orthorhombic Ca3Hf2O7 (space group Cmc21) was studied in r2SCAN meta-GGA, where its mass per unit volume equals 6.13 g/cc, its energy relative to competing phases equals 20 meV per atom and its cohesive energy per atom equals 6.80 eV/atom. Within DFT (PBEsol), trigonal CuHf3S6 (space group P31m) is found to have a mass per unit volume of 6.66 g/cc, an energy relative to competing phases of 27 meV per atom and an electronic density of states at the Fermi level N(EF) of 0.33 per eV per atom. Within r²SCAN+rVV10, Ba2CuAgAs2 (space group Pmma) is found to have a mass per unit volume of 6.33 g/cc, an energy relative to competing phases of 7 meV per atom and a cohesive energy per atom of 3.90 eV/atom. Within r2SCAN meta-GGA, Os5B6 (space group P63/mmc) is found to have a mass per unit volume of 15.41 g/cc, an energy relative to competing phases of 0 meV per atom, a cohesive energy per atom of 7.34 eV/atom and an electronic density of states at the Fermi level N(EF) of 0.18 per eV per atom. LaPa3N4 (space group P4/nmm) (no spin) was studied in r2SCAN meta-GGA, where its mass per unit volume equals 11.63 g/cc, its cohesive energy per atom equals 6.98 eV/atom and its electronic density of states at the Fermi level N(EF) equals 0.686 per eV per atom. orthorhombic Mn3Rh2AuHg2 (space group Pmm2) was studied in r2SCAN meta-GGA, where its mass per unit volume equals 11.83 g/cc, its energy relative to competing phases equals 73 meV per atom, its cohesive energy per atom equals 3.37 eV/atom and its electronic density of states at the Fermi level N(EF) equals 0.53 per eV per atom. tetragonal SrMgCl4 (space group I41/a) was studied in r2SCAN meta-GGA, where its mass per unit volume equals 2.69 g/cc, its energy relative to competing phases equals 26 meV per atom and its cohesive energy per atom equals 3.91 eV/atom. HfZr2Si4Se (space group I-4m2) was studied in r2SCAN meta-GGA, where its mass per unit volume equals 6.55 g/cc, its cohesive energy per atom equals 5.76 eV/atom and its electronic density of states at the Fermi level N(EF) equals 0.277 per eV per atom. tetragonal ZrGe7O16 (space group I-4) was studied in HSE06 hybrid DFT, where its mass per unit volume equals 3.30 g/cc and its energy relative to competing phases equals 57 meV per atom. hexagonal ScCoGe (space group P-62m) was studied in r2SCAN meta-GGA, where its mass per unit volume equals 6.26 g/cc, its energy relative to competing phases equals 21 meV per atom and its electronic density of states at the Fermi level N(EF) equals 0.26 per eV per atom. In the lab, Li3AlAs2 (orthorhombic, Ibca) shows a density of 3.048 g/cm³ (calculated from lattice parameters, X-ray). Within r2SCAN meta-GGA, Li3AlAs2 (space group Cmce) is found to have a mass per unit volume of 3.05 g/cc, an energy relative to competing phases of -71 meV per atom and a cohesive energy per atom of 3.17 eV/atom. monoclinic BaBeSiO2F4 (space group P21) was studied in r2SCAN meta-GGA, where its mass per unit volume equals 3.60 g/cc, its energy relative to competing phases equals 41 meV per atom and its cohesive energy per atom equals 5.78 eV/atom. In the lab, BaSnO3 (Pm-3m) shows a density of 7.24 g/cm³. cubic BaSnO3 was studied in DFT (PBEsol), where its mass per unit volume equals 7.21 g/cc and its energy relative to competing phases equals -29 meV per atom. Within r²SCAN+rVV10, tetragonal SnSi9 (space group I-4m2) is found to have a mass per unit volume of 2.90 g/cc, an energy relative to competing phases of 60 meV per atom and a cohesive energy per atom of 4.62 eV/atom. Within r²SCAN+U, triclinic Y7Cu16TiO32 (space group P1) is found to have a mass per unit volume of 6.11 g/cc and an energy relative to competing phases of 25 meV per atom. Within r²SCAN+rVV10, TaHO2 (space group R3m) is found to have a mass per unit volume of 9.19 g/cc, an energy relative to competing phases of 374 meV per atom and a cohesive energy per atom of 5.94 eV/atom. rhombohedral Rb2Ca3Si4Te4O24 (space group R-3) was studied in r²SCAN+rVV10, where its mass per unit volume equals 4.37 g/cc, its energy relative to competing phases equals 157 meV per atom, its cohesive energy per atom equals 5.00 eV/atom and its electronic density of states at the Fermi level N(EF) equals 0.31 per eV per atom. MgV2O5 (space group Cmcm) was studied in r²SCAN+U, where its mass per unit volume equals 3.39 g/cc and its energy relative to competing phases equals 20 meV per atom. Within r2SCAN meta-GGA, Mn2Pt2Cu3 (space group C2/m) is found to have a mass per unit volume of 12.10 g/cc, a cohesive energy per atom of 4.52 eV/atom and an electronic density of states at the Fermi level N(EF) of 0.277 per eV per atom. Within r²SCAN+rVV10, triclinic TiO2(HF)·H2O (space group P-1) is found to have a mass per unit volume of 2.84 g/cc, an energy relative to competing phases of 79 meV per atom and a cohesive energy per atom of 4.71 eV/atom. Within r2SCAN meta-GGA, orthorhombic Zr5In7Ga5Sn3 (space group F222) is found to have a mass per unit volume of 7.90 g/cc, an energy relative to competing phases of 37 meV per atom, a cohesive energy per atom of 3.84 eV/atom and an electronic density of states at the Fermi level N(EF) of 0.22 per eV per atom. trigonal Cd2Sn7Te10 (space group P-3m1) was studied in r2SCAN meta-GGA, where its mass per unit volume equals 6.13 g/cc, its cohesive energy per atom equals 2.80 eV/atom and its electronic density of states at the Fermi level N(EF) equals 0.285 per eV per atom. Within r²SCAN+rVV10, cubic RuSn2H6 (space group Fm-3m) is found to have a mass per unit volume of 5.94 g/cc, an energy relative to competing phases of 290 meV per atom and a cohesive energy per atom of 2.85 eV/atom. Measurements on GaTeCl (phase not stated) find a density of 4.17 g/cm³. Within r²SCAN+rVV10, GaTeCl (space group Pnnm) is found to have a mass per unit volume of 4.49 g/cc, an energy relative to competing phases of -53 meV per atom and a cohesive energy per atom of 3.16 eV/atom. Lu2O2Te (space group Pmmn) was studied in DFT (PBEsol), where its mass per unit volume equals 9.01 g/cc and its energy relative to competing phases equals 37 meV per atom. When MoB (Cmcm) is measured, the density is 8.4 g/cm³ (β). β-MoB (space group Cmcm) was studied in r2SCAN meta-GGA, where its mass per unit volume equals 8.61 g/cc, its energy relative to competing phases equals 12 meV per atom, its cohesive energy per atom equals 6.42 eV/atom and its electronic density of states at the Fermi level N(EF) equals 0.43 per eV per atom. tetragonal LaCoSi (space group P4/nmm) was studied in r2SCAN meta-GGA, where its mass per unit volume equals 6.18 g/cc and its cohesive energy per atom equals 5.08 eV/atom. tetragonal MgCdS2 (space group I-42d) was studied in r²SCAN+rVV10, where its mass per unit volume equals 3.52 g/cc, its energy relative to competing phases equals 29 meV per atom and its cohesive energy per atom equals 3.54 eV/atom. Measurements on GeSe (Pnma) find a cohesive energy of 642 kJ/mol (heats of formation). Measurements on GeSe (orthorhombic, Pnma) find a density of 5.52 g/cm³. cubic GeSe (space group P213) was studied in r2SCAN meta-GGA, where its mass per unit volume equals 5.00 g/cc and its cohesive energy per atom equals 3.37 eV/atom. trigonal CsHf2N3 (space group P-3m1) was studied in r2SCAN meta-GGA, where its mass per unit volume equals 9.64 g/cc, its energy relative to competing phases equals 4 meV per atom and its cohesive energy per atom equals 6.10 eV/atom. Measurements on MgSe (phase not stated) find a density of 4.21 g/cm³ and a cohesive energy of 3.43 eV per atom (heats of formation). Within r²SCAN+rVV10, monoclinic MgSe (space group P2/m) is found to have a mass per unit volume of 3.78 g/cc, an energy relative to competing phases of 109 meV per atom and a cohesive energy per atom of 3.62 eV/atom. Within r²SCAN+rVV10, Ti4Sb2Se3S8 (space group P-1) is found to have a mass per unit volume of 3.79 g/cc, an energy relative to competing phases of 39 meV per atom and a cohesive energy per atom of 4.53 eV/atom.